DFT results

PBEsol predicts that tetragonal MgCrIn5 [P4/mmm, tetragonal] has a length of lattice vector a of 4.581 Å and a unit cell dimension c of 7.630 Å. revTPSS predicts that hexagonal Sn2GeSi [P63mc, hexagonal] has an electronic DOS in a window of about ±0.4 eV centered on the Fermi energy of 0.222 states/eV per atom.